Relaxed structures from a DFT study of interstitial Na at the Si core of the Lomer edge dislocation in SiC (F-43m)

They can include metastable forms and reference structures, such as a clean host or a free molecule. Learned potentials proposed many of the starting structures, and made any amorphous part.

The defect in the dipole's cell (C280NaSi280, charge -3), relaxed in r2SCAN:
561
Lattice="15.3561 -15.482 -1.5404 15.3562 15.482 1.5401 0 0 12.3218" pbc="T T T"
Si 15.306 -13.818 0.001
C 13.91 -12.651 0.001
C 16.952 -12.722 0.002
Si 15.749 -9.393 0.002
Si 18.825 -9.429 0.004
Si 12.739 -9.319 0.001
Si 9.727 -9.209 0
C 14.276 -8.265 0.001
C 17.311 -8.301 0.002
C 20.421 -8.336 0.006
C 8.185 -8.195 0
C 11.269 -8.209 0
Si 6.647 -5.166 0.001
Si 9.734 -5.166 0.001
Si 12.751 -5.078 0.001
Si 15.747 -4.991 0.001
Si 18.826 -4.946 0.001
Si 21.964 -4.88 0.001
Si 25.112 -4.88 0
C 8.19 -4.182 0.002
C 5.176 -4.061 0.002
C 11.208 -4.069 0.001
C 14.179 -3.916 0.001
C 17.227 -3.864 0
C 20.345 -3.792 0
C 26.743 -3.788 -0.001
C 23.543 -3.692 -0.001
Si 9.403 -1.154 0.002
Si 7.003 -1.13 0.002
Si 4.166 -0.682 0.002
Si 12.255 -0.71 0.001
Si 1.117 -0.584 0.001
Si 15.276 -0.593 0.001
Si 18.362 -0.522 0
Si 28.727 -0.517 -0.001
Si 21.546 -0.371 -0.001
Si 25.531 -0.368 -0.001
C 15.062 -14.904 1.541
Si 14.074 -11.564 1.541
Si 17.12 -11.627 1.543
C 18.75 -10.551 1.545
C 15.661 -10.487 1.542
C 12.675 -10.374 1.541
Si 8.187 -7.185 1.542
Si 11.278 -7.189 1.542
Si 14.296 -7.197 1.542
Si 17.331 -7.189 1.543
Si 20.432 -7.191 1.545
Si 23.539 -7.201 1.543
C 6.639 -6.178 1.542
C 9.736 -6.179 1.542
C 12.782 -6.123 1.542
C 15.793 -6.085 1.542
C 18.868 -6.071 1.543
C 21.987 -6.033 1.542
Si 14.069 -2.835 1.543
Si 17.11 -2.763 1.541
Si 20.257 -2.668 1.54
Si 26.824 -2.665 1.539
Si 23.535 -2.537 1.539
C 3.928 -1.761 1.544
C 12.47 -1.778 1.547
C 15.484 -1.679 1.542
C 18.572 -1.616 1.54
C 28.524 -1.609 1.54
C 21.775 -1.482 1.539
C 25.312 -1.478 1.539
Si 3.024 1.604 1.544
Si 13.373 1.586 1.544
Si 16.428 1.654 1.541
Si 19.435 1.752 1.54
Si 27.646 1.759 1.54
Si 22.249 2.08 1.538
Si 24.829 2.084 1.54
C 4.725 2.673 1.546
C 11.658 2.667 1.545
C 14.781 2.76 1.542
C 17.819 2.831 1.542
C 20.699 3.046 1.54
C 26.383 3.049 1.54
C 23.54 3.321 1.539
Si 9.748 5.959 1.547
Si 12.895 6.045 1.543
Si 15.975 6.085 1.542
Si 18.986 6.159 1.541
Si 21.997 6.272 1.54
C 8.181 7.119 1.543
C 11.295 7.137 1.543
C 14.412 7.182 1.542
C 17.45 7.219 1.541
C 20.457 7.274 1.541
Si 18.989 10.408 1.541
Si 12.901 10.534 1.54
Si 15.991 10.493 1.54
C 14.511 11.624 1.54
C 17.563 11.575 1.541
Si 8.193 -3.197 1.554
Si 5.24 -3.029 1.55
Si 11.156 -3.04 1.551
C 6.771 -2.073 1.561
C 9.623 -2.086 1.564
Si 10.331 1.391 1.584
Si 6.143 1.469 1.585
C 8.067 2.539 1.573
Si 6.603 5.977 1.552
Si 15.314 -13.818 3.081
C 13.915 -12.651 3.081
C 16.967 -12.723 3.083
Si 15.752 -9.394 3.083
Si 18.828 -9.431 3.085
Si 12.74 -9.32 3.081
Si 9.728 -9.21 3.081
C 14.277 -8.266 3.082
C 17.313 -8.302 3.083
C 20.426 -8.341 3.086
C 8.185 -8.197 3.081
C 11.269 -8.21 3.081
Si 6.646 -5.168 3.086
Si 9.734 -5.168 3.087
Si 12.751 -5.078 3.086
Si 15.746 -4.991 3.082
Si 18.826 -4.945 3.082
Si 21.964 -4.88 3.081
Si 25.113 -4.879 3.081
C 8.189 -4.189 3.091
C 5.175 -4.064 3.088
C 11.208 -4.072 3.09
C 14.178 -3.916 3.084
C 17.226 -3.863 3.082
C 20.345 -3.792 3.081
C 26.743 -3.787 3.08
C 23.543 -3.691 3.08
Si 7.042 -1.026 3.082
Si 9.354 -1.039 3.083
Si 4.166 -0.677 3.088
Si 12.241 -0.697 3.092
Si 1.118 -0.582 3.082
Si 15.27 -0.589 3.083
Si 18.36 -0.521 3.081
Si 28.728 -0.516 3.08
Si 21.546 -0.371 3.079
Si 25.532 -0.368 3.079
C 10.532 0.348 3.106
C 5.877 0.374 3.094
C 2.79 0.516 3.083
C 13.603 0.508 3.084
C 16.679 0.573 3.082
C 19.766 0.672 3.081
C 27.325 0.676 3.081
C 22.723 1.067 3.079
C 24.361 1.069 3.08
Si 8.161 3.627 3.105
Si 4.895 3.783 3.092
Si 11.471 3.774 3.091
Si 14.605 3.85 3.084
Si 17.65 3.913 3.082
Si 20.601 4.094 3.08
Si 26.477 4.099 3.08
Si 23.539 4.284 3.08
C 6.574 4.813 3.094
C 9.775 4.792 3.084
C 12.97 4.93 3.084
C 16.063 4.996 3.082
C 19.049 5.107 3.081
C 22.009 5.268 3.08
C 25.07 5.268 3.08
Si 11.288 8.283 3.083
Si 14.397 8.29 3.082
Si 17.436 8.284 3.082
Si 20.453 8.293 3.082
C 12.859 9.412 3.081
C 15.939 9.402 3.081
C 18.95 9.364 3.082
C 9.739 9.451 3.081
Si 14.628 12.724 3.08
Si 17.683 12.659 3.082
C 16.262 13.812 3.081
C 15.066 -14.904 4.622
Si 14.076 -11.564 4.622
Si 17.126 -11.628 4.623
C 18.758 -10.556 4.623
C 15.665 -10.489 4.622
C 12.677 -10.376 4.621
Si 8.187 -7.187 4.623
Si 11.278 -7.19 4.623
Si 14.296 -7.198 4.623
Si 17.332 -7.189 4.622
Si 20.432 -7.192 4.622
Si 23.54 -7.201 4.622
C 6.638 -6.181 4.625
C 9.735 -6.182 4.625
C 12.782 -6.125 4.624
C 15.793 -6.086 4.622
C 18.868 -6.071 4.622
C 21.988 -6.032 4.621
Si 8.192 -3.173 4.624
Si 5.251 -3.012 4.623
Si 11.139 -3.02 4.624
Si 14.062 -2.83 4.624
Si 17.107 -2.761 4.621
Si 20.256 -2.668 4.62
Si 26.825 -2.665 4.62
Si 23.534 -2.536 4.619
C 9.611 -2.052 4.622
C 6.776 -2.043 4.62
C 3.927 -1.76 4.625
C 12.465 -1.773 4.627
C 15.48 -1.677 4.622
C 18.57 -1.615 4.621
C 28.524 -1.609 4.62
C 21.774 -1.481 4.619
C 25.312 -1.477 4.619
Si 6.237 1.449 4.63
Si 10.154 1.438 4.629
Si 3.047 1.603 4.624
Si 13.335 1.594 4.623
Si 16.416 1.656 4.622
Si 19.431 1.752 4.621
Si 27.649 1.759 4.62
Si 22.248 2.08 4.619
Si 24.829 2.084 4.62
C 8.174 2.421 4.622
C 4.776 2.661 4.625
C 11.598 2.659 4.623
C 14.763 2.76 4.623
C 17.812 2.83 4.622
C 20.697 3.046 4.62
C 26.384 3.048 4.62
C 23.539 3.32 4.62
Si 6.611 5.966 4.629
Si 9.749 5.954 4.625
Si 12.896 6.045 4.624
Si 15.974 6.084 4.623
Si 18.986 6.159 4.621
Si 21.997 6.271 4.621
C 8.184 7.117 4.624
C 11.295 7.135 4.623
C 14.413 7.182 4.622
C 17.45 7.219 4.622
C 20.457 7.274 4.622
Si 18.989 10.407 4.625
Si 12.902 10.535 4.621
Si 15.991 10.493 4.621
C 14.512 11.624 4.621
C 17.563 11.576 4.622
Si 15.314 -13.818 6.162
C 13.915 -12.651 6.162
C 16.967 -12.723 6.163
Si 15.752 -9.395 6.162
Si 18.829 -9.431 6.161
Si 12.741 -9.321 6.161
Si 9.728 -9.211 6.161
C 14.278 -8.268 6.161
C 17.314 -8.303 6.161
C 20.426 -8.341 6.159
C 8.185 -8.199 6.161
C 11.27 -8.212 6.161
Si 6.649 -5.162 6.162
Si 9.731 -5.163 6.162
Si 12.746 -5.073 6.162
Si 15.745 -4.991 6.161
Si 18.825 -4.945 6.161
Si 21.964 -4.88 6.16
Si 25.113 -4.879 6.16
C 8.189 -4.177 6.162
C 5.18 -4.056 6.163
C 11.202 -4.063 6.162
C 14.177 -3.916 6.161
C 17.224 -3.863 6.161
C 20.345 -3.792 6.16
C 26.743 -3.787 6.16
C 23.543 -3.691 6.16
Si 7.044 -1.03 6.163
Si 9.347 -1.035 6.163
Si 4.177 -0.672 6.163
Si 12.216 -0.68 6.162
Si 1.123 -0.581 6.161
Si 15.261 -0.587 6.162
Si 18.356 -0.521 6.161
Si 28.729 -0.516 6.16
Si 21.545 -0.371 6.159
Si 25.532 -0.368 6.16
C 5.897 0.381 6.164
C 10.489 0.375 6.163
C 2.797 0.517 6.163
C 13.588 0.513 6.163
C 16.672 0.574 6.162
C 19.763 0.672 6.161
C 27.327 0.677 6.161
C 22.723 1.067 6.159
C 24.361 1.069 6.16
Si 8.183 3.591 6.164
Si 4.908 3.773 6.164
Si 11.464 3.768 6.163
Si 14.601 3.849 6.163
Si 17.647 3.912 6.162
Si 20.6 4.094 6.16
Si 26.478 4.098 6.161
Si 23.539 4.284 6.16
C 6.59 4.794 6.164
C 9.775 4.787 6.163
C 12.967 4.926 6.163
C 16.061 4.995 6.162
C 19.048 5.106 6.161
C 22.008 5.267 6.16
C 25.071 5.267 6.16
Si 11.288 8.283 6.162
Si 14.397 8.291 6.162
Si 17.436 8.284 6.163
Si 20.453 8.291 6.163
C 12.859 9.412 6.161
C 15.939 9.402 6.162
C 18.95 9.363 6.164
C 9.74 9.451 6.161
Si 14.629 12.725 6.161
Si 17.685 12.661 6.163
C 16.263 13.813 6.162
C 15.062 -14.905 7.702
Si 14.074 -11.564 7.702
Si 17.12 -11.627 7.702
C 18.75 -10.551 7.701
C 15.661 -10.488 7.703
C 12.675 -10.375 7.702
Si 8.187 -7.187 7.7
Si 11.277 -7.19 7.7
Si 14.296 -7.198 7.7
Si 17.331 -7.189 7.701
Si 20.432 -7.191 7.699
Si 23.539 -7.201 7.7
C 6.638 -6.181 7.699
C 9.735 -6.182 7.699
C 12.782 -6.125 7.699
C 15.793 -6.086 7.701
C 18.868 -6.071 7.7
C 21.987 -6.033 7.7
Si 8.192 -3.173 7.701
Si 5.251 -3.013 7.702
Si 11.139 -3.02 7.7
Si 14.062 -2.831 7.699
Si 17.107 -2.761 7.7
Si 20.256 -2.668 7.7
Si 26.825 -2.665 7.7
Si 23.534 -2.536 7.7
C 9.611 -2.052 7.703
C 6.776 -2.043 7.707
C 3.926 -1.76 7.701
C 12.466 -1.773 7.696
C 15.48 -1.677 7.701
C 18.57 -1.616 7.701
C 28.524 -1.609 7.7
C 21.774 -1.481 7.7
C 25.312 -1.477 7.7
Si 6.237 1.449 7.699
Si 10.154 1.438 7.697
Si 3.047 1.603 7.703
Si 13.336 1.594 7.703
Si 16.416 1.656 7.702
Si 19.431 1.752 7.701
Si 27.649 1.759 7.701
Si 22.248 2.08 7.699
Si 24.829 2.084 7.701
C 8.174 2.421 7.707
C 4.776 2.661 7.705
C 11.598 2.659 7.704
C 14.763 2.759 7.703
C 17.812 2.83 7.702
C 20.697 3.046 7.701
C 26.384 3.048 7.701
C 23.539 3.32 7.7
Si 6.611 5.966 7.698
Si 9.749 5.954 7.701
Si 12.895 6.045 7.701
Si 15.974 6.084 7.702
Si 18.985 6.158 7.701
Si 21.997 6.27 7.701
C 8.184 7.117 7.702
C 11.295 7.135 7.702
C 14.412 7.182 7.702
C 17.449 7.217 7.702
C 20.456 7.271 7.701
Si 18.993 10.412 7.702
Si 12.902 10.535 7.701
Si 15.992 10.493 7.701
C 14.512 11.624 7.701
C 17.564 11.576 7.702
Si 15.306 -13.818 9.242
C 13.91 -12.651 9.243
C 16.952 -12.722 9.244
Si 15.749 -9.393 9.242
Si 18.825 -9.429 9.241
Si 12.739 -9.319 9.242
Si 9.727 -9.21 9.241
C 14.276 -8.266 9.241
C 17.311 -8.301 9.242
C 20.421 -8.337 9.239
C 8.185 -8.196 9.241
C 11.269 -8.209 9.241
Si 6.646 -5.168 9.238
Si 9.734 -5.168 9.237
Si 12.751 -5.078 9.238
Si 15.746 -4.991 9.24
Si 18.826 -4.946 9.241
Si 21.963 -4.88 9.241
Si 25.112 -4.88 9.241
C 8.189 -4.189 9.233
C 5.175 -4.065 9.237
C 11.208 -4.072 9.234
C 14.179 -3.917 9.239
C 17.226 -3.864 9.241
C 20.345 -3.792 9.241
C 26.743 -3.788 9.241
C 23.542 -3.692 9.24
Si 7.042 -1.026 9.245
Si 9.354 -1.039 9.243
Si 4.166 -0.678 9.238
Si 12.242 -0.697 9.232
Si 1.118 -0.582 9.241
Si 15.27 -0.59 9.241
Si 18.36 -0.521 9.241
Si 28.728 -0.516 9.241
Si 21.546 -0.371 9.24
Si 25.531 -0.368 9.24
C 10.532 0.347 9.219
C 5.877 0.374 9.235
C 2.79 0.516 9.244
C 13.603 0.507 9.242
C 16.679 0.573 9.242
C 19.766 0.672 9.241
C 27.325 0.676 9.241
C 22.723 1.067 9.239
C 24.361 1.07 9.241
Si 8.162 3.627 9.223
Si 4.895 3.783 9.236
Si 11.471 3.774 9.236
Si 14.605 3.85 9.242
Si 17.649 3.912 9.243
Si 20.601 4.094 9.241
Si 26.477 4.098 9.241
Si 23.539 4.284 9.241
C 6.574 4.813 9.233
C 9.775 4.792 9.243
C 12.97 4.929 9.242
C 16.063 4.996 9.243
C 19.049 5.107 9.242
C 22.009 5.267 9.241
C 25.07 5.267 9.241
Si 11.288 8.283 9.241
Si 14.397 8.29 9.242
Si 17.436 8.284 9.241
Si 20.453 8.291 9.24
C 12.859 9.412 9.241
C 15.939 9.402 9.241
C 18.95 9.363 9.24
C 9.739 9.45 9.241
Si 14.629 12.725 9.241
Si 17.685 12.66 9.241
C 16.263 13.813 9.241
Si 10.331 1.391 10.742
Si 6.143 1.468 10.743
C 15.062 -14.905 10.783
Si 14.071 -11.563 10.783
Si 17.114 -11.627 10.784
C 15.658 -10.486 10.783
C 18.744 -10.548 10.784
C 12.674 -10.374 10.782
Si 8.187 -7.185 10.781
Si 11.277 -7.189 10.781
Si 14.295 -7.197 10.782
Si 17.331 -7.189 10.782
Si 20.431 -7.191 10.783
Si 23.538 -7.2 10.783
C 6.638 -6.177 10.781
C 9.735 -6.179 10.781
C 12.782 -6.123 10.781
C 15.793 -6.086 10.782
C 18.867 -6.072 10.782
C 21.986 -6.033 10.782
Si 8.194 -3.197 10.771
Si 5.24 -3.029 10.775
Si 11.156 -3.04 10.773
Si 14.069 -2.835 10.78
Si 17.11 -2.763 10.781
Si 20.257 -2.669 10.781
Si 26.824 -2.665 10.78
Si 23.534 -2.537 10.78
C 6.771 -2.073 10.766
C 9.623 -2.087 10.762
C 3.928 -1.761 10.781
C 12.471 -1.778 10.777
C 15.484 -1.679 10.781
C 18.572 -1.616 10.781
C 28.523 -1.61 10.781
C 21.775 -1.482 10.78
C 25.312 -1.478 10.78
Si 3.024 1.604 10.782
Si 13.372 1.586 10.782
Si 16.428 1.654 10.782
Si 19.434 1.752 10.782
Si 27.646 1.759 10.782
Si 22.25 2.079 10.78
Si 24.829 2.084 10.781
C 8.068 2.539 10.757
C 4.725 2.673 10.783
C 11.657 2.667 10.783
C 14.781 2.76 10.784
C 17.818 2.83 10.783
C 20.699 3.046 10.781
C 26.383 3.049 10.781
C 23.54 3.32 10.781
Si 6.603 5.977 10.775
Si 9.748 5.959 10.78
Si 12.895 6.045 10.782
Si 15.975 6.085 10.783
Si 18.986 6.159 10.782
Si 21.997 6.271 10.781
C 8.181 7.119 10.782
C 11.295 7.137 10.782
C 14.412 7.182 10.783
C 17.45 7.219 10.782
C 20.457 7.274 10.782
Si 18.989 10.407 10.779
Si 12.901 10.534 10.781
Si 15.991 10.493 10.781
C 14.511 11.624 10.781
C 17.563 11.575 10.781
C 10.523 0.326 12.324
C 5.912 0.371 12.325
C 2.794 0.516 12.324
C 13.607 0.504 12.324
C 16.682 0.572 12.323
C 19.767 0.671 12.322
C 27.325 0.676 12.322
Na 8.234 1.04 12.325
C 22.724 1.066 12.32
C 24.361 1.07 12.321
Si 8.135 3.697 12.325
Si 4.883 3.785 12.325
Si 11.474 3.772 12.324
Si 14.609 3.85 12.324
Si 17.651 3.913 12.323
Si 20.602 4.094 12.321
Si 26.476 4.099 12.322
Si 23.539 4.284 12.321
C 6.554 4.836 12.325
C 9.774 4.8 12.325
C 12.969 4.93 12.324
C 16.064 4.997 12.323
C 19.05 5.108 12.322
C 22.009 5.268 12.322
C 25.07 5.269 12.322
Si 11.288 8.283 12.323
Si 14.397 8.29 12.323
Si 17.436 8.284 12.322
Si 20.453 8.293 12.322
C 12.859 9.411 12.322
C 15.939 9.402 12.322
C 18.95 9.364 12.322
C 9.739 9.45 12.322
Si 14.628 12.724 12.321
Si 17.683 12.659 12.322
C 16.262 13.812 12.322
